Simulation summary

crystal & case & theory & remark & activation barrier relative to the adsorbed reactants [eV] & relative TS energy (separated reactants = 0) [eV] & reverse activation barrier with respect to the adsorbed final state [eV] & overall reaction barrier, taken as the greatest climb from any state to a later one on the energy profile including desorption [eV] \\
\hline
amorphous SiO₂ carrying 2.1 O-bound trimethylsilyl groups and 2.1 OH on each square nanometer & etch step (*O)3Si(OH) + HF(g) + H2O(g) → (*O)3SiF + H2O(g) + H2O(g) (HF replacing OH, with H2O as the proton's relay), at the Si that starts bonded to O at 1.60, O at 1.61, O at 1.62 and O at 1.65 Å, whose 1.62 Å bond breaks, 1.45 nm² cell & r²SCAN+rVV10 & this method missed its lab check on barriers; one patch of a glass that a learned potential made; one site of one small amorphous model & 0.71 & -0.50 & 0.82 & 1.21 \\